* Cu migration along the Σ5 (210)[001] symmetric tilt grain boundary in fcc Rh: RPBE (remark: the same calculation in r2SCAN missed its lab check) migration energy of the Cu–vacancy pair on Rh sites along [001] 1.00 eV, migration energy of the Cu–vacancy pair on Rh sites along [1-20] 1.29 eV, energy barrier for Cu interstitial or interstitialcy migration along [001] 1.20 eV, energy barrier for Cu interstitial or interstitialcy migration along [1-20] 1.58 eV